DFT results

* 2H-MoTe2:Re (P63/mmc, 12.5% Mo-site substitution, [Re] = 1.6×10²¹ cm⁻³), bulk layered crystal, periodic array of neutral dopants, at the undoped r2SCAN+rVV10 lattice, site symmetry mm2: r2SCAN+rVV10 (remark: not checked against measurements; another form is close in energy, and other methods may prefer it) ⟨Δa/a⟩ expected on full cell relaxation 0.007 %, c-axis lattice strain upon cell relaxation -0.234 %, lattice strain ε_⊥c for an unconstrained cell 0.128 %, linear lattice dilation per unit dopant density 0.04 Å³, calculated band gap change due to dopant-induced lattice strain alone -0.016 eV
* P63mc 4H-SiC with 1.56% substitution of Si by Mn (7.6×10²⁰ cm⁻³), periodic array of neutral dopants, site beside 4 C (quasi-cubic), at the undoped r2SCAN lattice, site symmetry 3m: DFT (r2SCAN) (remark: not checked against measurements; another form is close in energy, and other methods may prefer it) ⟨Δa/a⟩ expected on full cell relaxation 0.076 %, c-axis lattice strain upon cell relaxation -0.001 %, lattice strain ε_⊥c for an unconstrained cell 0.114 %, linear lattice dilation per unit dopant density 1.00 Å³, calculated band gap change due to dopant-induced lattice strain alone 0.006 eV
* cubic SrTiO3 (Pm-3m) doped with Y on 3.7% of the Sr sites (6.2×10²⁰ cm⁻³), periodic array of neutral dopants, at the undoped r2SCAN lattice: DFT (r2SCAN) (remark: not checked against measurements; forms that distort the whole host were lower) ⟨Δa/a⟩ expected on full cell relaxation -0.051 %, linear lattice dilation per unit dopant density -0.82 Å³, calculated band gap change due to dopant-induced lattice strain alone 0.003 eV
* 2H-MoS2 (P63/mmc) with Sb on 2.08% of the S sites (7.7×10²⁰ cm⁻³), bulk layered crystal, periodic array of neutral dopants, at the undoped r2SCAN+rVV10 lattice: r2SCAN+rVV10 (remark: not checked against measurements) ⟨Δa/a⟩ expected on full cell relaxation 0.166 %, c-axis lattice strain upon cell relaxation -0.129 %, lattice strain ε_⊥c for an unconstrained cell 0.314 %, linear lattice dilation per unit dopant density 2.16 Å³, calculated band gap change due to dopant-induced lattice strain alone -0.012 eV
* ZnO (space group P63mc) doped with 2.6×10²¹ cm⁻³ Mn (6.25% of the Zn sublattice), periodic array of neutral dopants, at the undoped r2SCAN lattice: DFT (r2SCAN) (remark: not checked against measurements) ⟨Δa/a⟩ expected on full cell relaxation 0.242 %, c-axis lattice strain upon cell relaxation 0.262 %, lattice strain ε_⊥c for an unconstrained cell 0.231 %, linear lattice dilation per unit dopant density 0.91 Å³, calculated band gap change due to dopant-induced lattice strain alone -0.011 eV
* Ge-doped diamond (Fd-3m) with [Ge] = 2.8×10²¹ cm⁻³ (1.56 at.% on C sites), periodic array of neutral dopants, at the undoped r2SCAN lattice: DFT (r2SCAN) ⟨Δa/a⟩ expected on full cell relaxation 1.039 %, linear lattice dilation per unit dopant density 3.75 Å³
* InGaZnO4 (R3m) with P on 11.1% of the Ga sites (1.4×10²¹ cm⁻³), crystal with Ga and Zn in separate layers, periodic array of neutral dopants, at the undoped r2SCAN lattice, site symmetry m: DFT (r2SCAN) (remark: not checked against measurements; another form is close in energy, and other methods may prefer it) ⟨Δa/a⟩ expected on full cell relaxation 0.178 %, c-axis lattice strain upon cell relaxation -0.435 %, lattice strain ε_⊥c for an unconstrained cell 0.485 %, linear lattice dilation per unit dopant density 1.31 Å³, calculated band gap change due to dopant-induced lattice strain alone -0.005 eV
* 2H-MoS2 (P63/mmc) with I on 2.08% of the S sites (7.7×10²⁰ cm⁻³), bulk layered crystal, periodic array of neutral dopants, at the undoped r2SCAN+rVV10 lattice: r2SCAN+rVV10 (remark: not checked against measurements) ⟨Δa/a⟩ expected on full cell relaxation 0.439 %, c-axis lattice strain upon cell relaxation 0.956 %, lattice strain ε_⊥c for an unconstrained cell 0.180 %, linear lattice dilation per unit dopant density 5.71 Å³, calculated band gap change due to dopant-induced lattice strain alone 0.048 eV
* Zn2SnO4 (P4122), with 12.5% of Sn replaced by Ge (1.5 × 10^21 cm^-3), periodic array of neutral dopants, at the undoped r2SCAN lattice: DFT (r2SCAN) (remark: not checked against measurements) ⟨Δa/a⟩ expected on full cell relaxation -0.431 %, c-axis lattice strain upon cell relaxation -0.457 %, lattice strain ε_⊥c for an unconstrained cell -0.418 %, linear lattice dilation per unit dopant density -2.79 Å³, calculated band gap change due to dopant-induced lattice strain alone 0.054 eV
* 2H-MoS2:Ti (P63/mmc, 12.5% Mo-site substitution, [Ti] = 2.3×10²¹ cm⁻³), bulk layered crystal, periodic array of neutral dopants, at the undoped r2SCAN+rVV10 lattice: r2SCAN+rVV10 (remark: not checked against measurements) ⟨Δa/a⟩ expected on full cell relaxation 0.033 %, c-axis lattice strain upon cell relaxation -1.507 %, lattice strain ε_⊥c for an unconstrained cell 0.803 %, linear lattice dilation per unit dopant density 0.14 Å³, calculated band gap change due to dopant-induced lattice strain alone -0.095 eV
* As-substituted 2H-MoS2 (P63/mmc, 1.56% of S replaced, N_As = 5.8×10²⁰ cm⁻³), bulk layered crystal, periodic array of neutral dopants, at the undoped r2SCAN+rVV10 lattice: r2SCAN+rVV10 (remark: not checked against measurements) ⟨Δa/a⟩ expected on full cell relaxation -0.081 %, c-axis lattice strain upon cell relaxation -0.613 %, lattice strain ε_⊥c for an unconstrained cell 0.185 %, linear lattice dilation per unit dopant density -1.41 Å³, calculated band gap change due to dopant-induced lattice strain alone -0.036 eV
* InAlP2 (P-4m2) containing 1.4×10²¹ Zn atoms/cm³ in place of 12.5% of the Al atoms, ordered alloy, periodic array of neutral dopants, at the undoped r2SCAN lattice: DFT (r2SCAN) (remark: not checked against measurements) ⟨Δa/a⟩ expected on full cell relaxation -0.029 %, c-axis lattice strain upon cell relaxation 0.043 %, lattice strain ε_⊥c for an unconstrained cell -0.065 %, linear lattice dilation per unit dopant density -0.21 Å³, calculated band gap change due to dopant-induced lattice strain alone -0.005 eV